SevenNet-l3i5+D3(BJ) (machine-learned potential) gives tetragonal SnCdO₂ (P4mm, No. 99) (P = 2 GPa) a softest optical mode frequency at q = 0 (negative if unstable) of 91.86 1/cm.
CHGNet 0.3.0 (machine-learned potential) predicts that trigonal FeCuOTe (P3m1, No. 156) (remark: not the ground state) has a softest optical mode frequency at q = 0 (negative if unstable) of 39.22 1/cm.
r2SCAN gives 8H-zinc monosulfide (P6₃mc, No. 186) a softest optical mode frequency at q = 0 (negative if unstable) of 33.97 1/cm, a mean clamped-ion dielectric constant of 5.423, a polarization-averaged long-wavelength refractive index of 2.329 and a refractive index difference ne − no of 0.007. When ZnS (phase not stated) is measured, the electronic permittivity is 5.07 (square of refractive index, labelled sodium D line). When ZnS (sphalerite, F-43m) is measured, the refractive index is 2.37 (at 589 nm). When ZnS (wurtzite, P63mc) is measured, the size of the birefringence is 0.004 (single crystal, at 1400 nm).
SevenNet-0 (machine-learned potential) predicts that tetragonal CuSbZr₂O₆ (P4/mmm, No. 123) has a softest optical mode frequency at q = 0 (negative if unstable) of -271.4 1/cm.
Stillinger-Weber (force field) predicts that trigonal ZnHgCdSe₃ (P3m1, No. 156) has a softest optical mode frequency at q = 0 (negative if unstable) of 49.82 1/cm.
rigid-ion Morse (force field) predicts that tetragonal Sn₃Ca₂BaO₉ (P4/mmm, No. 123) has a softest optical mode frequency at q = 0 (negative if unstable) of -45.15 1/cm.
PET-OMat-S (machine-learned potential) predicts that rhombohedral ZrSi₄C₅ (R3m, No. 160) has a softest optical mode frequency at q = 0 (negative if unstable) of 42.48 1/cm.
PET-OMAD-S (machine-learned potential) gives tetragonal Al₄AsSb₃ (I4̄2m, No. 121) a softest optical mode frequency at q = 0 (negative if unstable) of 70.51 1/cm.
PBEsol predicts that h-scandium(III) nitride (under uniaxial strain of -2% in the [0001] direction) has a softest optical mode frequency at q = 0 (negative if unstable) of 286.4 1/cm.
rev-vdW-DF2 gives tetragonal AlMgSi (P4/nmm, No. 129) a softest optical mode frequency at q = 0 (negative if unstable) of 120.8 1/cm.
MACE-MPA-0+D3(BJ) (machine-learned potential) predicts that rhombohedral NbTaAg₂O₆ (R3̄, No. 148) has a softest optical mode frequency at q = 0 (negative if unstable) of -93.82 1/cm.
rigid-ion Morse (force field) predicts that monoclinic SnGe₂O₆ (C2/c, No. 15) (-0.5% equibiaxial strain in (001)) has a softest optical mode frequency at q = 0 (negative if unstable) of 108.9 1/cm.
PET-OMat-S+D3(BJ) (machine-learned potential) gives cubic TiSnBa₂O₆ (Fm3̄m, No. 225) (+1% equibiaxial strain in (001)) a softest optical mode frequency at q = 0 (negative if unstable) of 117.7 1/cm.
PET-MAD-S 1.6 (machine-learned potential) gives Y4AlN5 (R-3m) a softest optical mode frequency at q = 0 (negative if unstable) of 79.93 1/cm.
PBE gives tetragonal PbYPS (P4/mmm, No. 123) (+1.2% equibiaxial strain in (001)) a softest optical mode frequency at q = 0 (negative if unstable) of 57.89 1/cm.
CHGNet 0.3.0 (machine-learned potential) gives baddeleyite-type TaNO a softest optical mode frequency at q = 0 (negative if unstable) of 93.39 1/cm.
PBE gives orthorhombic NbSi (Cmmm, No. 65) a softest optical mode frequency at q = 0 (negative if unstable) of -74.75 1/cm.
LDA predicts that trigonal Al₂GaP₃ (P3m1, No. 156) has a softest optical mode frequency at q = 0 (negative if unstable) of 80.99 1/cm.
MACE-MPA-0 (machine-learned potential) gives tetragonal RuMo (P4/mmm, No. 123) a softest optical mode frequency at q = 0 (negative if unstable) of 100.8 1/cm.
GFN1-xTB (tight binding) gives SnGe3 (P3m1) (+4.5% shear strain between [1-100] and [11-20]) a softest optical mode frequency at q = 0 (negative if unstable) of 28.64 1/cm.
MACE-MPA-0+D3(BJ) (machine-learned potential) gives monoclinic PtHfS₂Se₂ (P2/m, No. 10) a softest optical mode frequency at q = 0 (negative if unstable) of -47.36 1/cm.
PBEsol predicts that PbSb2O6-type CaSb2O6 (P-31m) (+1.5% uniaxial strain along [1-100]) has a softest optical mode frequency at q = 0 (negative if unstable) of 136.7 1/cm, a mean clamped-ion dielectric constant of 3.632 and a polarization-averaged long-wavelength refractive index of 1.906.
MACE-MPA-0 (machine-learned potential) predicts that tetragonal Cu₂MoTi (P4mm, No. 99) has a softest optical mode frequency at q = 0 (negative if unstable) of 117.1 1/cm.
PET-MAD-S 1.6 (machine-learned potential) predicts that MgCu2-type Al₂Sr (Fd3̄m, No. 227) has a softest optical mode frequency at q = 0 (negative if unstable) of 136.3 1/cm.